Simulation summary

Within GGA-PBE, Sn3C2Ge (space group I-4m2) (remark: doubtful) is found to have a density of states within about 0.2 eV of the Fermi level of 0.123 states/eV per atom.